Calculated properties

| Crystal | Space group | Functional | Remark | Result |
|---|---|---|---|---|
| cubic BAs | F-43m, #216 | r2SCAN | signs depend on the cell's orientation | piezoelectric stress coefficient (e14) -0.19 C/m² |
| CdZn3Se4 | P-4m2 | r2SCAN+rVV10 and r2SCAN | signs depend on the cell's orientation | piezoelectric stress coefficient (e15) -0.13 C/m²; piezoelectric stress coefficient (e31) -0.08 C/m² |